Simulation summary

a (010)-oriented GeSiTh$_{2}$ surface in Pmc2$_{1}$, orthorhombic (17.6 Å slab) was studied in PBEsol, where its electron work function equals 3.5 eV.

Within PBEsol, the (11-20) surface of CoNiCu in P3m1 (6.2 Å film) is found to have an electron work function of 4.6 eV.

Within r2SCAN, a (100)-oriented GePtRuSi surface in P2$_{1}$, monoclinic (9.6 Å slab) is found to have an electron work function of 4.6 eV.

Within PBE, a (100)-oriented CoNiPd surface in I4mm, tetragonal (3.9 Å slab) is found to have an electron work function of 4.5 eV.

Within PBEsol, a (10$\bar{1}$0)-oriented GaPbY surface in P$\bar{6}$2m, hexagonal (6.6 Å slab) is found to have an electron work function of 3.6 eV.

Within PBE, a (110)-oriented B1 titanium monocarbide surface (12.3 Å slab) is found to have an electron work function of 3.9 eV. When it is measured, the work function is 3.7 eV ((110) face).

a (10$\bar{1}$0)-oriented hcp iridium surface (9.4 Å slab) was studied in r2SCAN, where its electron work function equals 5.6 eV. As measured, Ir (Fm-3m) has a work function of 5.67 eV (one particular crystal face).

Within PBEsol, the (11-20) surface of TiP-type ZrAs in P63/mmc (5.7 Å film) is found to have an electron work function of 4.0 eV.

Within PBEsol, a (001)-oriented film of NiSi$_{2}$Ti (≈10-Å-thick layer with the outermost Ti substituted by Hf, indices in the ordered crystal's lattice basis) is found to have an electron work function of 3.4 eV.

Within LDA, a (110) film of HfRu (about 11 Å thick) is found to have an electron work function of 4.6 eV.

The (001) surface of RuCoAl in Cmcm (6.4 Å film) was studied in PBEsol, where its electron work function equals 4.8 eV.

Within PBE, a (010)-oriented HfN$_{4}$Ti$_{3}$ surface in C2/m, monoclinic (6.1 Å slab) is found to have an electron work function of 3.3 eV.

Within PBE, a (100)-oriented cobalt monoboride surface in Pnma, orthorhombic (10.3 Å slab) is found to have an electron work function of 4.3 eV.

The (110) surface of L10 PtZn in P4/mmm (10.2 Å film) was studied in PBE, where its electron work function equals 4.7 eV.

Within r2SCAN, a (111)-oriented CdH$_{2}$ surface in Fm$\bar{3}$m, cubic (8.8 Å slab) (remark: doubtful) is found to have an electron work function of 4.5 eV.

a (001)-oriented Ag$_{2}$HgSr surface in Cmcm, orthorhombic (3.8 Å slab) was studied in PBE, where its electron work function equals 4.1 eV.